According to HLE16, the (010) surface of Cu2O3 in Fdd2, orthorhombic (14.9 Å slab) has an ionization potential (IP) of 8.57 eV. At the GGA-PBEsol level, the (11-20) surface of KLaS2 in R-3m (12.7 Å film) shows an ionization potential (IP) of 4.43 eV.